Calculated properties

crystal & space group & system & method & result \\
\hline
Ti2ON2 & P1, no. 1 & Pd(Ti) & the study of a defect (r²SCAN, against HSE06's band edges) & defect formation energy E_f (EF at midgap, most favorable chemical potentials) 2.89 eV \\
ordered GeTe0.25Se0.75 & Pmn21, no. 31 & As(Se) & the study of a defect (r²SCAN+rVV10, against HSE06's band edges) & defect formation energy E_f (EF at midgap, most favorable chemical potentials) 0.16 eV; formation energy of the defect on its preferred site (Fermi level at midgap, most favourable chemical potentials) 0.16 eV \\
SnPOF7 & Pbca & V on Sn's site & the study of a defect (r²SCAN+rVV10, against HSE06's band edges) & defect formation energy E_f (EF at midgap, most favorable chemical potentials) -0.11 eV \\
La3SnO6 & R-3 & V on Sn's site & the study of a defect (r²SCAN, against HSE06's band edges) & defect formation energy E_f (EF at midgap, most favorable chemical potentials) 0.10 eV \\
cadmium beryllium telluride Cd4BeTe5 & I-4, no. 82 & Na(Be) & the study of a defect (r²SCAN+rVV10, against HSE06's band edges, with one trapped carrier's self-interaction removed) & defect formation energy E_f (EF at midgap, most favorable chemical potentials) 0.74 eV; formation energy of the defect on its preferred site (Fermi level at midgap, most favourable chemical potentials) 0.74 eV \\
Ta9VO25 & I-4 & Mo on Ta's site & the study of a defect (r²SCAN, against HSE06's band edges) & defect formation energy E_f (EF at midgap, most favorable chemical potentials) -0.55 eV \\
magnesium tantalum nitride MgTa2N4 & Cmcm, no. 63 & Be(i) & the study of a defect (r²SCAN, against HSE06's band edges) & defect formation energy E_f (EF at midgap, most favorable chemical potentials) -1.41 eV; interstitial formation energy at mid-gap (elemental reference) -3.02 eV \\
tetragonal perovskite TiBaO3 & - & Zn(Ti) & the study of a defect (r²SCAN, against HSE06's band edges, with one trapped carrier's self-interaction removed) & defect formation energy E_f (EF at midgap, most favorable chemical potentials) -0.15 eV; formation energy of the defect on its preferred site (Fermi level at midgap, most favourable chemical potentials) -0.15 eV \\
TeSe3O & P1, no. 1 & Zr(Te) & the study of a defect (r²SCAN+rVV10, against HSE06's band edges) & defect formation energy E_f (EF at midgap, most favorable chemical potentials) 1.97 eV \\
barium erbium bismuth oxide Ba2ErBiO6 & C2/m, no. 12 & Cd(Er) & the study of a defect (r²SCAN, against HSE06's band edges) & defect formation energy E_f (EF at midgap, most favorable chemical potentials) 0.26 eV \\
SiSeS & P21/c & Be on Si's site & the study of a defect (r²SCAN+rVV10, against HSE06's band edges) & defect formation energy E_f (EF at midgap, most favorable chemical potentials) 1.80 eV \\
In7Te10 & R32 & Mg on In's site & the study of a defect (r²SCAN+rVV10, against HSE06's band edges) & defect formation energy E_f (EF at midgap, most favorable chemical potentials) 0.40 eV \\
8H-SiC & - & vanadium at the silicon position & the study of a defect (r²SCAN, against HSE06's band edges) & defect formation energy E_f (EF at midgap, most favorable chemical potentials) 2.55 eV \\
gallium tin oxide Ga4SnO8 & C2/m, no. 12 & Ga(i) & the study of a defect (r²SCAN, against HSE06's band edges) & defect formation energy E_f (EF at midgap, most favorable chemical potentials) 0.04 eV; interstitial formation energy at mid-gap (elemental reference) -0.97 eV \\
zinc gallium aluminum oxide ZnGaAlO4 & Imma, no. 74 & Ag(Zn) & the study of a defect (r²SCAN, against HSE06's band edges) & defect formation energy E_f (EF at midgap, most favorable chemical potentials) 2.09 eV \\
Ca7SnN6 & Ibam & Os on Sn's site & the study of a defect (r²SCAN, against HSE06's band edges, with one trapped carrier's self-interaction removed) & defect formation energy E_f (EF at midgap, most favorable chemical potentials) -0.32 eV \\